First-principles data

crystal; space group; functional; interband contribution to ε2 at 3 eV; interband contribution to ε2 at 5 eV
Al1 Nb5 Sn2; I4/mcm; DFT-r2SCAN; 16; 7.8